PBE0-D3(BJ)//ωB97X-D3(BJ) run on gaseous Al(NCO)3, name: tris(isocyanato)aluminium (remark: not checked against measurements) finished: vertical ionization energy = 10.55 eV, adiabatic ionization energy = 10.57 eV, vertical electron affinity = 0.30 eV, adiabatic electron affinity = 1.57 eV, anion vertical detachment energy = 2.93 eV
PBE0-D3(BJ)//ωB97X-D3(BJ) run on gaseous WO2(OEt)2, name: diethoxodioxotungsten (remark: not checked against measurements) finished: vertical ionization energy = 10.19 eV, adiabatic ionization energy = 9.70 eV, adiabatic electron affinity = 0.81 eV, anion vertical detachment energy = 2.10 eV